We ran r2SCAN on a neutral Au-on-Ge antisite defect (Au_Ge) in hexagonal BaAuGe (space group #194) (24-atom cell) and found that its average displacement of first-nearest-neighbor atoms away from the defect site is 0.202 Å and its largest host-atom relaxation distance is 0.202 Å.

We ran r2SCAN on the neutral O vacancy (V_O) (site 6 of 8) in orthorhombic TiHf2NbO8 (space group #25) (24-atom cell) and found that its average displacement of first-nearest-neighbor atoms away from the defect site is 0.005 Å and its largest host-atom relaxation distance is 0.035 Å.